With r2SCAN with spin-orbit coupling in second variation, we obtain for tetragonal MnCuAs [P4/nmm] a r2SCAN m_orb at the site with the largest local moment of 0.009 Bohr magnetons. With r2SCAN with spin-orbit coupling in second variation, we obtain for Fe₃Ge [Immm, #71] a r2SCAN m_orb at the site with the largest local moment of 0.054 Bohr magnetons. Calculations on MnCo₂Al₄ [R3̄m, #166] with r2SCAN with spin-orbit coupling in second variation yield a r2SCAN m_orb at the site with the largest local moment of 0.012 Bohr magnetons. Calculations on Mn₇Os₂Ir₂Ga [I4̄m2, #119] with r2SCAN with spin-orbit coupling in second variation yield a r2SCAN m_orb at the site with the largest local moment of 0.044 Bohr magnetons. With r2SCAN with spin-orbit coupling in second variation, we obtain for Fe4C [Cmmm] a r2SCAN m_orb at the site with the largest local moment of 0.053 Bohr magnetons. Calculations on Fe₅CoP₃ [Amm2, #38] with r2SCAN with spin-orbit coupling in second variation yield a r2SCAN m_orb at the site with the largest local moment of 0.041 Bohr magnetons. With r2SCAN with spin-orbit coupling in second variation, we obtain for FePt [Imma, #74] a r2SCAN m_orb at the site with the largest local moment of 0.063 Bohr magnetons. Calculations on FeIrGa [C2/m, #12] with r2SCAN with spin-orbit coupling in second variation yield a r2SCAN m_orb at the site with the largest local moment of 0.071 Bohr magnetons.